Calculated properties

Σ3 (111)[1-10] symmetric tilt grain boundary in rock-salt ZrN / r2SCAN / maximum interstitial hole radius (hole center to nearest nucleus): 1.99 angstrom
the (01-12) twin boundary in corundum Al2O3 / r2SCAN / maximum interstitial hole radius (hole center to nearest nucleus): 1.93 angstrom
Σ7 (321)[-111] symmetric tilt grain boundary in CsCl-type NiAl / r2SCAN / maximum interstitial hole radius (hole center to nearest nucleus): 1.91 angstrom
Σ21 (541)[-111] symmetric tilt grain boundary in bcc Fe / r2SCAN (remark: r2SCAN probably overstates its magnetism) / maximum interstitial hole radius (hole center to nearest nucleus): 1.74 angstrom
the (31-42) twin boundary in WC-type MoP / r2SCAN / maximum interstitial hole radius (hole center to nearest nucleus): 2.31 angstrom
59°-misoriented asymmetric (-9 3 4)/(7 -1 -16) grain boundary in C11b-phase MoSi2 / r2SCAN / distance from the center of the largest interstitial hole to the nearest nucleus: 2.21 angstrom
asymmetric 35.4° grain boundary (1 -4 1)/(-11 -4 5) (Σ27) in CsCl-type RuAl / r2SCAN / distance from the center of the largest interstitial hole to the nearest nucleus: 2.19 angstrom
asymmetric 61.9° grain boundary (1 -5 5)/(-7 -1 1) (Σ17) in fcc Ir / r2SCAN / distance from the center of the largest interstitial hole to the nearest nucleus: 2.19 angstrom
the Σ21 (111) twist grain boundary in diamond-cubic Si / r2SCAN / maximum interstitial hole radius (hole center to nearest nucleus): 2.68 angstrom
Σ11 (332)[1-10] symmetric tilt grain boundary in L12 Al3Sc / r2SCAN (remark: a lower structure may exist; may depend on the cell's size) / maximum interstitial hole radius (hole center to nearest nucleus): 2.33 angstrom
Σ27 (115)[1-10] symmetric tilt grain boundary in bcc Mo / r2SCAN / maximum interstitial hole radius (hole center to nearest nucleus): 2.25 angstrom
(3 1 0) APB (R = 1/2[1 -1 1]) in CsCl-type ScAl / r2SCAN (remark: without spin, though a magnetic state lies lower) / distance from the center of the largest interstitial hole to the nearest nucleus: 2.02 angstrom
(30-31) twin plane in WC-type WC / r2SCAN / maximum interstitial hole radius (hole center to nearest nucleus): 2.01 angstrom
asymmetric 50.1° grain boundary (2 -3 0)/(-2 8 -7) (Σ39) in fluorite NiSi2 / r2SCAN (remark: a lower structure may exist; may depend on the cell's size) / distance from the center of the largest interstitial hole to the nearest nucleus: 2.54 angstrom
asymmetric 61.9° grain boundary (1 -5 5)/(-7 -1 1) (Σ17) in L12 Al3Lu / r2SCAN (remark: may depend on the cell's size) / distance from the center of the largest interstitial hole to the nearest nucleus: 2.42 angstrom
(30-31) twin boundary of WC-structured TaN / r2SCAN / maximum interstitial hole radius (hole center to nearest nucleus): 2.17 angstrom
the Σ83 (119)[1-10] symmetric tilt grain boundary in fcc Cu / r2SCAN (remark: may depend on the cell's size) / maximum interstitial hole radius (hole center to nearest nucleus): 1.92 angstrom
(21-31) twin boundary in hcp rhenium / r2SCAN / maximum interstitial hole radius (hole center to nearest nucleus): 1.99 angstrom
asymmetric 61.9° grain boundary (1 -5 5)/(-7 -1 1) (Σ17) in fcc Au / r2SCAN / distance from the center of the largest interstitial hole to the nearest nucleus: 2.37 angstrom
Σ37 (610)[001] symmetric tilt grain boundary in fcc Al / r2SCAN / maximum interstitial hole radius (hole center to nearest nucleus): 2.31 angstrom
the (33-65)[1-100] symmetric tilt grain boundary in hcp Ru / r2SCAN / maximum interstitial hole radius (hole center to nearest nucleus): 2.12 angstrom
fcc Rh Σ3 (552)/(112) [1-10] asymmetric tilt grain boundary / r2SCAN / maximum interstitial hole radius (hole center to nearest nucleus): 2.05 angstrom
asymmetric 73° grain boundary (-1 0 4)/(2 0 1) in D022 Al3Ti / r2SCAN / distance from the center of the largest interstitial hole to the nearest nucleus: 2.41 angstrom
fcc Ag Σ9 (221)[1-10] symmetric tilt GB / r2SCAN / maximum interstitial hole radius (hole center to nearest nucleus): 2.25 angstrom